Simulation summary

We ran RPBE ΔSCF on r2SCAN+rVV10 geometries on a surface Co atom (bonded to 9 Co, and to Al of the adsorbate; level with the adsorbate-free surface's top heavy atom; one of 3 alike) beside reacted AlEt3 (split into C4H10Al (on Co) and C2H5 (on Co)) on bare Co(0001) surface (coverage 1.19 per nm²) (remark: its lab check passed, but had no case like this; other products may be lower; about the mean of a spin-split line) and found that its core-level Co 2p3/2 binding-energy shift (relative to the substrate's own line) is -0.11 eV.